compound  symmetry  functional  remark  conduction-band effective mass [m0]
monoclinic Ge₂BiSb₃Se₈  #8  r²SCAN  doubtful: the gap is so narrow that the bands may be inverted  0.11